When Ba on Hf's site next to S on O's site in monoclinic HfO2 in P21/c (charge +2, on the O site with 3 Hf at 2.04 to 2.14 Å, atom: O with 1 S at 1.65 Å, 2 Hf at 2.13 to 2.31 Å and 1 Ba at 2.57 Å, 1.6 Å from the defect) is calculated with r2SCAN meta-GGA, the QTAIM atomic charge of O in the ground state is -1.27 e and the shift in the QTAIM atomic charge of O from its value in the defect-free crystal is 0.02 e.
When a surface O atom (bonded to Si, and to Hf of the adsorbate; 0.3 Å below the adsorbate-free surface's top heavy atom) beside the adsorbed product of the step O-HfCl3* + Me2NNH2 → O-HfCl2(NHNMe2)* + HCl (earlier: HfCl4 binds at O-H and loses Cl as HCl) on α-cristobalite SiO2(101) surface with 4.9 single silanol groups per nm² (adsorption density 0.61 nm⁻²) is calculated with r2SCAN on r2SCAN+rVV10 geometries (remark: the product may have lower forms), the Q_Bader of O (ground state) is -1.45 e and the O Bader charge (core-hole state, incl. hole charge) is -0.83 e.